DFT results

r2SCAN+rVV10 run on CdCl2-type cadmium dibromide (#166) finished: incompressibility = 22 GPa
r²SCAN run on Co6 Sc1 Zn6 (#71) finished: incompressibility = 133 GPa
r²SCAN run on CuGaSnS4 (I-4) finished: incompressibility = 45 GPa
r²SCAN run on Y2Au5Zn5 (Pmmm) finished: incompressibility = 116 GPa
r²SCAN run on Ge2 Ni1 Ru1 Y1 (#119) finished: incompressibility = 140 GPa
r²SCAN run on Cu1 La2 Rh1 (#11) finished: incompressibility = 62 GPa
r²SCAN run on Ba3Zn4Al4 (I-43m) finished: incompressibility = 43 GPa
r²SCAN run on TiTe (titanium(II) telluride) (#62) finished: incompressibility = 51 GPa
r2SCAN+rVV10 run on BaZnSnS4 (Fdd2) finished: incompressibility = 38 GPa
r2SCAN+rVV10 run on monoclinic thallium thiogallate finished: incompressibility = 40 GPa
r²SCAN run on C1 Nb1 Ti3 (#12) finished: incompressibility = 153 GPa
r²SCAN run on Li7 Nb12 O24 (#2) finished: incompressibility = 124 GPa